A15 Mo3Al, temperature: 300 K by r2SCAN => size of cubic forces relative to harmonic forces in per cent for classical thermal motion 9, four-phonon share of heat-carrying phonon scattering in per cent 1, percent of lattice heat conduction due to interband phonon tunneling 1
La2Hf2O5S2 (I4/mmm), at 300 K by r2SCAN => size of cubic forces relative to harmonic forces in per cent for classical thermal motion 15, four-phonon share of heat-carrying phonon scattering in per cent 5, percent of lattice heat conduction due to interband phonon tunneling 3